DFT results

ThIrP in I4₁md; PBEsol, harmonic; lowest zone-centre optic phonon wavenumber calculated with PBEsol (negative when imaginary) 48 cm^-1; PBEsol wavenumber of the highest mode at q = 0 with no LO-TO correction 376 cm^-1; PBEsol-calculated frequency of the lowest-lying cell-doubling phonon (negative for an unstable mode) -17 cm^-1; GGA-PBEsol frequency of the leading phonon instability (negative, 0 if absent) -17 cm^-1; ω_max (PBEsol phonons) 388 cm^-1